Calculated properties

1. FePdPt₁₄ (No. 38): DFT-r2SCAN Fe magnetic moment 3.59 μ_B, Pd magnetic moment 0.36 μ_B
2. C₉H₁₃ClN₂O₆ (No. 4): r2SCAN+rVV10 nearest-neighbour H–Cl distance 2.06 Å
3. K₂S₂O₆ (No. 150): DFT-r2SCAN K0 15 GPa
4. Hf₃Ga₃Al₂ (No. 63): DFT-r2SCAN electronic density of states N(EF) with SO coupling 0.32 per eV per atom
5. Rb5Au4 (P21/c): DFT-r2SCAN electronic density of states N(EF) with SO coupling 0.51 per eV per atom
6. SrSn3I8 (R-3m): r2SCAN+rVV10 mean atoms-in-molecules (AIM) basin volume for Sr 20.1 Å³, mean atoms-in-molecules (AIM) basin volume for Sn 25.3 Å³, mean atoms-in-molecules (AIM) basin volume for I 50.5 Å³
7. C22H26CuF6N6O2Si (P-1): r2SCAN+rVV10 nearest-neighbour H–O distance 0.98 Å, nearest-neighbour N–H distance 1.02 Å, nearest-neighbour H–C distance 1.08 Å, nearest-neighbour N–C distance 1.34 Å, nearest-neighbour Si–F distance 1.68 Å, nearest-neighbour N–Cu distance 1.99 Å
8. KBiSnS3 (P21/m): DFT-HSE06 calculated minimum direct band gap 2.12 eV, calculated E_gap with SO coupling 1.51 eV, calculated Eg^dir (with SOC) 1.70 eV
9. C₁₂H₁₇FN₂O₃ (No. 2): r2SCAN+rVV10 hole eff. mass (28° from bc-plane normal) 4.4 mₑ, m*h (∥ [110]) 7.0 mₑ
10. AgCu₂SbTe₄ (No. 121): DFT-HSE06 calculated E_gap with SO coupling 0.00 eV
11. Cs₃KAu₂Sb₂ (No. 6): DFT-HSE06 calculated minimum direct band gap 1.54 eV, calculated E_gap with SO coupling 1.45 eV, calculated Eg^dir (with SOC) 1.49 eV
12. Sc₁₁Nb₃O₂₄ (No. 1): DFT-r2SCAN E above hull 12 meV per atom, cohesive energy of the solid 7.08 eV per atom, theoretical density 4.47 g/cm³